formula & symmetry & theory & remark & K/G & speed of longitudinal sound waves [km/s] & transverse elastic wave velocity v$_t$ [km/s] & mean sound velocity v$_m$ [km/s] & θ$_D$ [K] & amorphous limit of the lattice thermal conductivity [W/(m·K)] \\
\hline
MgIn$_4$ & No. 87 & r2SCAN & metallic, and in good metals electrons carry most of the heat & 7.86 & 2.82 & 0.93 & 1.06 & 108 & 0.31 \\